First-principles data

| Crystal | System | Functional | Remark | Segregation energy from a substitutional site in bulk W (negative if bound) (most stable site) [eV] |
|---|---|---|---|---|
| bcc W Σ5 (210)[001] symmetrical tilt grain boundary with Si impurity | areal solute density 1/0.90 nm⁻² | RPBE | the same calculation in r2SCAN missed its lab check | -2.14 |